Simulation summary

* C DB with three Si nearest neighbours near the interface of SiO₂/4H-SiC, polar faces, 0.8 Å into the 4H-SiC from interface 2, the C face, (000-1), of 4H-SiC against SiO2, total charge 0, reaction: C• + H2 → C-H + H: LC-ωPBE (remark: one path at one site in one model; the same calculation in HSE06 missed its lab check) EIS − E(DB⁰) − E(H₂, gas) 0.06 eV, energy of the transition state with respect to the neutral dangling bond plus free H₂ 0.80 eV, ΔEFS vs. DB⁰ + H₂(g) 0.06 eV, reaction energy from isolated reactants to isolated products 0.02 eV